Simulation summary

adsorbate-free Si(001)-(2×1), reaction NH3(g) → NH2* + H* (dissociative adsorption) at the two atoms of one dimer (bare Ge and bare Ge), 2.36 nm² cell | transition-state theory on HSE06-D3(BJ)//r2SCAN+rVV10 (remark: r2SCAN+rVV10 missed its lab check on barriers; the adsorbed state is at another site) | log10 of the rate constant of crossing the barrier in s⁻¹ (from the adsorbed state, 400 °C) 0.3 | log10 of the rate constant of crossing the barrier in s⁻¹ (from the adsorbed state, 600 °C) 3.1 | log10 of the rate constant of crossing the barrier in s⁻¹ (from the adsorbed state, 800 °C) 4.9 | log10 of the rate constant of crossing the barrier in s⁻¹ (from the adsorbed state, 1000 °C) 6.2
OH-terminated amorphous SiO2 (4.1 OH/nm²), reaction O-SiH2(NEt2)* → O-SiH2(NHEt)* + CH2=CH2 (alkene elimination; following O-H* + SiH2(NEt2)2 → O-SiH2(NEt2)* + HNEt2; the grafted Si is bonded to one O of the surface), 1.45 nm² cell | transition-state theory on r2SCAN+rVV10 (remark: not checked against measurements; one patch of a glass that a learned potential made) | log10 of the rate constant of crossing the barrier in s⁻¹ (100 °C) -11.7 | log10 of the rate constant of crossing the barrier in s⁻¹ (200 °C) -6.5 | log10 of the rate constant of crossing the barrier in s⁻¹ (300 °C) -3.0 | log10 of the rate constant of crossing the barrier in s⁻¹ (400 °C) -0.6
Si(111), with one CH3 on each top Si atom, etch step (*Si)3Si(CH3) + H2O(g) + H2O(g) → (*Si)3Si(OH) + CH4(g) + H2O(g) (H2O replacing CH3, with a second H2O as the proton's relay), 1.15 nm² cell | transition-state theory on r2SCAN+rVV10 (remark: this method missed its lab check on barriers) | log10 of the rate constant of crossing the barrier in s⁻¹ (from the adsorbed state, 25 °C) -43.7 | log10 of the rate constant of crossing the barrier in s⁻¹ (from the adsorbed state, 250 °C) -21.5 | log10 of the rate constant of crossing the barrier in s⁻¹ (from the adsorbed state, 600 °C) -9.8
hydroxylated α-Al2O3(0001) with 15.3 bridging OH/nm², reaction O-H* + MgCp2 → O-Mg(C5H5)* + CpH (first ligand exchange), 1.37 nm² cell | transition-state theory on r2SCAN+rVV10 (remark: this method missed its lab check on barriers; a higher saddle may lie on the way) | log10 of the rate constant of crossing the barrier in s⁻¹ (from the adsorbed state, 100 °C) 1.7 | log10 of the rate constant of crossing the barrier in s⁻¹ (from the adsorbed state, 200 °C) 4.0 | log10 of the rate constant of crossing the barrier in s⁻¹ (from the adsorbed state, 300 °C) 5.5 | log10 of the rate constant of crossing the barrier in s⁻¹ (from the adsorbed state, 400 °C) 6.6
Si(001)-(2×1), bare except at the reaction site, reaction H* + H* → H2(g) (recombinative desorption) at neighbouring atoms of two dimers in one row (Si-H and C-H), 2.36 nm² cell | transition-state theory on rev-vdW-DF2//r2SCAN+rVV10 (remark: r2SCAN+rVV10 missed its lab check on barriers; a state with two lone dangling bonds may have a lower, spin-polarized form) | log10 of the rate constant of crossing the barrier in s⁻¹ (400 °C) -3.8 | log10 of the rate constant of crossing the barrier in s⁻¹ (600 °C) 0.2 | log10 of the rate constant of crossing the barrier in s⁻¹ (800 °C) 2.7 | log10 of the rate constant of crossing the barrier in s⁻¹ (1000 °C) 4.4
2×1-reconstructed Ge(100) with each dimer atom terminated by one H, reaction Ge-H* + WF6 → Ge-WF5* + HF (ligand exchange on a hydrogen-ended surface), 1.28 nm² cell | transition-state theory on HSE06-D3(BJ)//r2SCAN+rVV10 with a ωB97M-V cluster correction (remark: not checked against measurements) | log10 of the rate constant of crossing the barrier in s⁻¹ (from the adsorbed state, 300 °C) -3.8 | log10 of the rate constant of crossing the barrier in s⁻¹ (from the adsorbed state, 400 °C) -1.5
bare m-HfO2(-111) surface, ligand transfer O* + NbF5 → O-NbF4* + F*, which hands F to a top Hf atom (originally bonded to 6 O), 1.31 nm² cell | transition-state theory on HSE06-D3(BJ)//r2SCAN+rVV10 (remark: not checked against measurements; a higher saddle may lie on the way) | log10 of the rate constant of crossing the barrier in s⁻¹ (from the adsorbed state, 150 °C) 6.9 | log10 of the rate constant of crossing the barrier in s⁻¹ (from the adsorbed state, 250 °C) 8.0 | log10 of the rate constant of crossing the barrier in s⁻¹ (from the adsorbed state, 350 °C) 8.7